At the MS-B86bl level, orthorhombic strontium trisulfide [Aea2, No. 41] shows a theoretical electronic band gap of 1.67 eV.
According to DFT-PBEsol, CrMo2Co5 [Cmmm] has a density of states within about 0.4 eV of the Fermi energy of 1.044 states/eV per atom, a spin polarisation in the vicinity of the Fermi level of -1.30 %, a G_VRH of 143.5 GPa, an E_VRH of 368.5 GPa, a largest single-site spin moment (m_max) of 0.356 Bohr magnetons and a ν_VRH of 0.284.
At the DFT-PBEsol level, an Al_{Cd} center (next to 4 Te) in orthorhombic ordered CdS0.25Te0.75 [Pmm2, No. 25] (1 in 16) shows a theoretical largest eigenvalue gap in the neighborhood of the Fermi level of 0.548 eV and a theoretical gap between the highest occupied and lowest unoccupied levels of 0.000 eV.
At the DFT-HSE06 level, a neutral Va_{Nb} center in tetragonal NbVRu2 [P4/mmm, No. 123] (32-atom cell) shows a density of states within about 0.4 eV of the Fermi energy of 0.565 states/eV per atom.
According to DFT-r2SCAN, a neutral Mg-on-Hf antisite in MgZnHfO4 [Imma] (28-atom cell) has an average outward displacement of the defect's nearest neighbors of 0.020 angstrom and a largest displacement of a host atom of 0.093 angstrom.
At the DFT-PBEsol level, a neutral V_{C} center (next to 6 Ta) in monoclinic Zr2Ta2MoC5 [C2/m, No. 12] (30-atom cell) shows a density of states within about 0.4 eV of the Fermi energy of 0.301 states/eV per atom.
At the optPBE-vdW level, orthorhombic Hf2ZrCN2 [Immm, No. 71] shows a density of states within about 0.2 eV of the Fermi energy of 0.275 states/eV per atom.
At the DFT-PBEsol level, a Hf_{Ti} center in tetragonal Ag2Cu2TiS4 [I-42m, No. 121] (1 in 4) shows a substitution energy E_sub of 0.16 eV.